According to harmonic transition-state theory on rev-vdW-DF2, the splitting of surface-bound Al(CH3CH(CH2)CH3)2(Me-amd) into the adsorbates Al(CH3CH(CH2)CH3)2 and Me-amd on CoAl(110) terminated by a mixed Al–Co layer (Me-amd: N,N'-dimethylacetamidinate) (remark: this method missed its lab check on barriers; the program warned about an electronic state) has a log10 of the forward rate coefficient in s⁻¹ at 200 °C of 11.3, a log10 of the forward rate coefficient in s⁻¹ at 300 °C of 11.6 and a log10 of the forward rate coefficient in s⁻¹ at 400 °C of 11.8. According to transition-state theory on r2SCAN+rVV10, the reaction O-H* + HfCl4 → O-HfCl3* + HCl at a full inhibitor layer of methanesulfonic acid (bound by MeSO3H + OH* → CH3SO3* + H2O; 3.4 per nm²) on amorphous SiO2 surface with an OH density of 4.1 nm⁻² (surface cell area 1.45 nm², p = 10 Pa) (remark: not checked against measurements; one patch of a glass that a learned potential made; the slab has a lower form; with estimated vibrations) has a log10 of the pre-exponential factor for the reaction from the adsorbed state in s⁻¹ at 250 °C of 13.8 and a decadic logarithm of the rate coefficient in s⁻¹ for reaction out of the adsorbed state at 250 °C of -2.4. At the ωB97X-D3(BJ) level, gaseous NiCl2(AsH3)⁻ (doublet, anion of: (arsine)dichloronickel) shows a Hirshfeld spin population on the arsine ligand of 0.03. At the harmonic transition-state theory on optB88-vdW//rev-vdW-DF2 level, the reaction Ru(chd)* → Ru* + chd* on Al-terminated RuAl(100) precovered with 9.3 Al per nm² (1.07 nm² cell, chd: 1,3-cyclohexadiene) (remark: the same calculation in rev-vdW-DF2 missed its lab check on clean surfaces' barriers; only an estimate, as no saddle converged) shows a log10 of the forward rate coefficient in s⁻¹ at 200 °C of -5.4, a log10 of the forward rate coefficient in s⁻¹ at 300 °C of -2.0, a log10 of the forward rate coefficient in s⁻¹ at 400 °C of 0.3 and a log10 of the site-normalized backward rate constant in s⁻¹ at unit coverages, 300 °C of 4.2.